Simulation summary

We ran PBEsol on r2SCAN geometries on Ag migration by the vacancy mechanism in Mo3Si (space group Pm-3n) (on Mo's site, paired with a vacancy of Mo, rich limits set by the pure elements or spontaneous vacancies, ignoring other compounds) (remark: the same calculation in r2SCAN missed its lab check; an upper bound; diffusion in real samples may be far faster) and found that its activation energy of diffusion with equilibrium vacancies (Mo-rich) is 4.22 eV and its activation energy of diffusion with equilibrium vacancies (Si-rich) is 3.72 eV.